Q: What does DFT-r2SCAN give for the (1 0 0) face of Ga5MoSc2 (I4mm) (15.3 Å thin film)?
A: The mean distance to the nearest neighbour is 2.629 Å, the distance between the film's outermost nuclei is 14.79 Å and the shortest distance between two atoms is 2.495 Å.

Task: estimate the r2SCAN+D3(BJ) result for the (001) surface of Lu2ZrO5 (Cmcm) (10.7 Å film).
Answer: calculated smallest direct gap 3.690 eV

Task: estimate the MACE-MPA-0 (machine-learned potential) result for the Ru_Fe defect in Al2Fe (P4/mmm) (1/8 substitution).
Answer: substitution energy -0.6 eV

Q: What does N12 give for InNbTa (I4mm)?
A: The density of states within about 0.2 eV of the Fermi level is 0.763 states/eV per atom and the mean Fermi velocity is 3.581 10⁵ m/s.

Task: estimate the DFT-PBEsol result for the Ti_Ta defect in CrB-type TaB (1/14 substitution).
Answer: substitution energy -0.4 eV

Task: estimate the HISS result for the neutral Rh_Co defect in CoRhTi4 (P4/mmm) (24-atom simulation cell).
Answer: density of states within about 0.4 eV of the Fermi level 0.417 states/eV per atom and spin polarisation near the Fermi level 11.66 %

Q: What does MS1 give for a (001)-oriented film of InTi3 (t_film ≈ 10 Å, surface ∥ parent {10-10}_hex, Ga replacing the outermost In)?
A: The density of states within about 0.2 eV of the Fermi level is 1.036 states/eV per atom.

Task: estimate the DFT-HSE06 result for Ag3Ni6NbTi5 (Cm) (short dopant–dopant distance) (remark: doubtful: it includes the strain energy of another functional's geometry).
Answer: interaction energy of the pair (negative for attraction) 0.039 eV

Q: What does TASK give for the (001) surface of CsZnI3 (C2/m) (12.3 Å film)?
A: The ionization energy is 6.2 eV.

Q: What does r2SCAN+SOC give for VTi2Si2Ge (Cmmm)?
A: The density of states within about 0.2 eV of the Fermi level is 0.556 states/eV per atom.

Q: What does DFT-r2SCAN give for the Cu_Hg defect in ZnHg2S3 (C2) (1/8 substitution)?
A: The net spin moment of the cell is 1 μB and the largest spin moment on one atom is 0.374 μB.

Task: estimate the DFT-r2SCAN result for Sc4S4Se (P-1).
Answer: volume 20 Å³/atom